Σ21 (541)[-111] symmetric tilt grain boundary in CsCl-type IrAl / PBEsol (remark: not checked against measurements) / excess energy of the grain boundary per unit area: 1.260 J m⁻²
β-Ga2O3 (101)-TB / HSE06 (remark: not checked against measurements) / excess energy of the grain boundary per unit area: 0.270 J m⁻²
Σ19 [1-10] symmetric tilt boundary on (331) planes in face-centered cubic Rh / RPBE (remark: the same calculation in r2SCAN missed its lab check) / excess energy of the grain boundary per unit area: 1.167 J m⁻²
(21-33) twin in WC-type TaN / RPBE (remark: not checked against measurements; a lower structure may exist) / excess energy of the grain boundary per unit area: 2.679 J m⁻²
the Σ5 (210)[001] symmetric tilt grain boundary in rock-salt ZrN / PBEsol (remark: not checked against measurements) / excess energy of the grain boundary per unit area: 2.121 J m⁻²
the Σ27 (115)[1-10] symmetric tilt grain boundary in CsCl-type RhAl / r²SCAN (remark: not checked against measurements) / excess energy of the grain boundary per unit area: 1.469 J m⁻² / excess volume per unit area: 0.41 Å
the Σ11 (113)[1-10] symmetric tilt grain boundary in diamond-cubic C / r²SCAN (remark: not checked against measurements) / excess energy of the grain boundary per unit area: 2.456 J m⁻² / excess volume per unit area: 0.40 Å
Σ7 (111) twist grain boundary in fcc Au / RPBE (remark: the same calculation in r2SCAN missed its lab check; sensitive to the k-points) / excess energy of the grain boundary per unit area: 0.137 J m⁻²
(40-41)[1-210] symmetrical tilt boundary in hexagonal close-packed ruthenium / r²SCAN (remark: this method missed its lab check) / excess energy of the grain boundary per unit area: 1.8 J m⁻² / excess volume per unit area: 0.23 Å
Σ3 (112)[1-10] symmetric tilt grain boundary in fluorite CoSi2 / r²SCAN (remark: not checked against measurements) / excess energy of the grain boundary per unit area: 0.712 J m⁻² / excess volume per unit area: 0.14 Å
hcp Zr (32-53) twin boundary / r²SCAN (remark: this method missed its lab check; a lower structure may exist; may depend on the cell's size) / excess energy of the grain boundary per unit area: 0.631 J m⁻² / excess volume per unit area: 0.00 Å
(10-14)[1-210] symmetrical tilt boundary in hexagonal close-packed hafnium / r²SCAN (remark: this method missed its lab check) / excess energy of the grain boundary per unit area: 0.87 J m⁻² / excess volume per unit area: 0.14 Å
the Σ83 (119)[1-10] symmetric tilt grain boundary in fluorite NiSi2 / r²SCAN (remark: not checked against measurements) / excess energy of the grain boundary per unit area: 0.9 J m⁻² / excess volume per unit area: 0.32 Å
the Σ13 (431)[-111] symmetric tilt grain boundary in fcc Al / r²SCAN (remark: this method missed its lab check) / excess energy of the grain boundary per unit area: 0.638 J m⁻² / excess volume per unit area: 0.44 Å
Σ99 (7 7 10)[1-10] symmetric tilt grain boundary in bcc W / r²SCAN (remark: this method missed its lab check) / excess energy of the grain boundary per unit area: 2.557 J m⁻² / excess volume per unit area: 0.24 Å
asymmetric 22.6° grain boundary (13 -11 3)/(7 13 -9) (Σ13) in fcc Cu / RPBE (remark: not checked against measurements) / excess energy of the grain boundary per unit area: 0.64 J m⁻²
(10-12) twin in WC-type MoP / PBEsol (remark: not checked against measurements) / excess energy of the grain boundary per unit area: 1.297 J m⁻²
asymmetric 33.6° grain boundary (-2 -13 5)/(-3 -3 2) (Σ33) in bcc Nb / PBEsol (remark: not checked against measurements) / excess energy of the grain boundary per unit area: 1.28 J m⁻²
Sigma 17 (223)[1-10] symmetrical tilt GB in silicon with the diamond structure / r²SCAN (remark: not checked against measurements; a lower structure may exist; may depend on the cell's size) / excess energy of the grain boundary per unit area: 0.498 J m⁻² / excess volume per unit area: 0.22 Å
asymmetric 83° grain boundary (0 1 -3)/(-5 6 7) in D022 Al3Ti / r²SCAN (remark: not checked against measurements) / excess energy of the grain boundary per unit area: 1.38 J m⁻²
[1-10] symmetric tilt grain boundary with (221) boundary plane in C11b MoSi2 / PBEsol (remark: not checked against measurements) / excess energy of the grain boundary per unit area: 1.768 J m⁻²
symmetric [1-100] tilt GB on the (22-43) plane in hcp Os / RPBE (remark: the same calculation in r2SCAN missed its lab check) / excess energy of the grain boundary per unit area: 2.468 J m⁻²
Σ11 (332)[1-10] symmetric tilt grain boundary in CsCl-type NiAl / r²SCAN (remark: not checked against measurements) / excess energy of the grain boundary per unit area: 0.906 J m⁻² / excess volume per unit area: 0.32 Å
[010] symmetric tilt grain boundary with (102) boundary plane in C11b WSi2 / PBEsol (remark: not checked against measurements; a lower structure may exist) / excess energy of the grain boundary per unit area: 2.029 J m⁻²
Σ5 (430)/(100)[001] asymmetric tilt grain boundary in CsCl-type RuAl / PBEsol (remark: not checked against measurements; may depend on the cell's size) / excess energy of the grain boundary per unit area: 1.436 J m⁻²
asymmetric (7 -1 2)/(5 -3 -2) GB with 51° misorientation in FeB-type TiSi / r²SCAN (remark: not checked against measurements; a lower structure may exist) / excess energy of the grain boundary per unit area: 1.58 J m⁻²
symmetric [1-100] tilt GB on the (11-25) plane in hcp Ti / RPBE (remark: the same calculation in r2SCAN missed its lab check; a lower structure may exist; may depend on the cell's size; the boundary is a wide layer) / excess energy of the grain boundary per unit area: 0.655 J m⁻²
Σ29 (423)[11-2] symmetric tilt grain boundary in bcc Mo / PBEsol (remark: the same calculation in r2SCAN missed its lab check) / excess energy of the grain boundary per unit area: 2.009 J m⁻²
the Σ9 (114)[1-10] symmetric tilt grain boundary in diamond-cubic Ge / r²SCAN (remark: not checked against measurements; a lower structure may exist; may depend on the cell's size; the boundary is a wide layer) / excess energy of the grain boundary per unit area: 0.360 J m⁻² / excess volume per unit area: 0.37 Å
Σ19 (532)[-111] symmetric tilt grain boundary in L12 Al3Sc / r²SCAN (remark: not checked against measurements) / excess energy of the grain boundary per unit area: 1.105 J m⁻² / excess volume per unit area: 0.34 Å
the Σ7 (21-30)[0001] symmetric tilt grain boundary in hcp Re / r²SCAN (remark: this method missed its lab check) / excess energy of the grain boundary per unit area: 1.596 J m⁻² / excess volume per unit area: 0.17 Å
asymmetric 48.9° grain boundary (1 -4 0)/(-10 -2 7) (Σ51) in fluorite AuAl2 / r²SCAN (remark: not checked against measurements) / excess energy of the grain boundary per unit area: 1.1 J m⁻²